According to detailed balance with unit sticking on RPBE//rev-vdW-DF2, CH2CHCCH* on Mo(110) (remark: the same calculation in rev-vdW-DF2 missed its lab check on binding energies) has a lg(k_des/s⁻¹) at T = 200 °C of -19.2, a lg(k_des/s⁻¹) at T = 300 °C of -12.5 and a lg(k_des/s⁻¹) at T = 400 °C of -7.8.